First-principles data

crystal  symmetry  theory  mean density of states in a window of roughly ±0.2 eV centred on E_F [states/eV per atom]
monoclinic Zr2GeSi3  C2, monoclinic  PBEsol  0.328